DFT results

With MACE-MPA-0 (machine-learned potential), we obtain for Ti2PtAl3 in P63/mmc a bulk modulus of 123 GPa.
With SevenNet-0 (machine-learned potential), we obtain for Sr₂AlBiO₆ in I4/m a minimum optical phonon frequency ω_min at the Γ point (imaginary modes negative) of -50.42 1/cm.
Calculations on RhCo3Ag3Au in P-4m2 with WC yield an electronic density of states near the Fermi level (within about 0.2 eV) of 1.128 states/eV per atom, a spin polarization near E_F of -68.61 % and a max. atomic spin moment m_s of 1.824 μ_B.
Calculations on Zn₄Pb₃Se₃Te₄ in R3m (fixed Zn₄Hg₃Se₃Te₄ cell) with vdW-DF2 yield a computed smallest direct gap of 0.815 eV.